Simulation summary

We ran linear response in PBEsol on TiCu$_{4}$Au (space group F$\bar{4}$3m) and found that its electron-phonon mass enhancement parameter λ is 0.63.

We ran linear response in PBEsol on NbCoP2 (space group P63/mmc) and found that its electron-phonon mass enhancement parameter λ is 0.26.